Calculated properties

Compound & System & Theory & Remark & ¹⁷O quadrupole coupling constant (C_Q) [MHz] & Electric-field-gradient (EFG) asymmetry η \\
\hline
amorphous InGaZnO$_4$ quenched at 3 K/ps & O atom (bonded to 2 In and 1 Zn; 2.51 Å from the defect) at an O vacancy holding two H (charge +2; as one H on metal and a hydroxyl; the missing O was bonded to 2 In and 1 Zn; nearest metals In at 2.1 Å, Zn at 2.1 Å, In at 2.2 Å, Ga at 2.9 Å and Zn at 3.4 Å) & r²SCAN & such values missed their lab check; a learned potential made the glass; the sign means little, as η is near 1 & -5.31 & 0.96 \\